First-principles data

- AlB4Sb3P2 in Fmm2: DFT (LDA) density of states within about 0.2 eV of the Fermi energy 0.283 states/eV per atom